DFT results

r²SCAN gives a neutral Co-on-Ti antisite defect (site 2 of 3) in ScTi5Co6 (Immm) (relative to the pure elements, supercell of 24 atoms) a formation energy of 1.14 eV.
mBEEF gives substitutional Cd on the vanadium site in CV2 (P-3m1) (1 in every 18 substituted) (remark: doubtful: it includes the strain energy of another functional's geometry) a substitution energy of 3.90 eV.
r²SCAN gives the Ti4NbGa3(100) surface (I4/mmm) (t_film = 6.5 Å) a calculated band gap of 0.00 eV.
HSE06 predicts that a (010)-cut slab of Au4CuGa (film thickness ca. 11 Å, Miller indices {001} referred to the underlying tetragonal lattice) has a work function of 4.91 eV.
PBEsol predicts that the MnCo5Ga6(001) surface (Immm) (t_film = 12.0 Å) has a work function of 4.79 eV.
HSE06 predicts that the ScPd4Au5(001) surface (P-1) (t_film = 18.2 Å) has a density of states within about 0.2 eV of the Fermi level of 0.250 states/eV per atom.
r²SCAN gives substitutional Lu on the Zr site (6-fold site) in hexagonal ZrO (1 in every 18 substituted) a substitution energy of -0.42 eV.
PBEsol+DMFT predicts that As substituting for S in Ag2MnGeS4 (I-4) (1 in 16) has a largest lasting moment of a d shell in the paramagnet of 4.751 μB and a largest instantaneous moment of a d shell of 4.778 μB.
HISS predicts that the CdZn2S3(100) surface (Imm2) (t_film = 9.7 Å) has an electron affinity of 3.42 eV.
r²SCAN gives TiMn2Al (Fm-3m) (remark: doubtful) a volume of 13.8 Å³ per atom.
rev-vdW-DF2 gives the neutral W vacancy (site 2 of 2) in TiNb2WC2 (Pm) (24-atom simulation cell) a density of states within about 0.4 eV of the Fermi level of 0.644 states/eV per atom.
N12-SX predicts that the BaMg3(110) surface (Fm-3m) (t_film = 16.5 Å) (remark: doubtful: it includes the strain energy of another functional's geometry) has a surface energy of 0.64 J/m².
PBEsol predicts that TiV5W2 (I4/mmm) has a density of states within about 0.4 eV of the Fermi level of 1.381 states/eV per atom.
HSE12s gives the (110) surface of YbBr2 (Pbcn) (10.1 Å film) an electron affinity of 2.51 eV.
HSE06 gives substitutional Si on the Sb site in CoNi2Sb (P4/mmm) (1 in every 8 substituted) a density of states within about 0.4 eV of the Fermi level of 0.454 states/eV per atom.
PBEsol predicts that BaZn2AlGa4 (Immm) (remark: doubtful: the cell and its end members may not have kept one structure) has an energy of mixing from BaZn2Al5 and BaZn2Ga5 in the Immm structure of -4.556 meV/atom.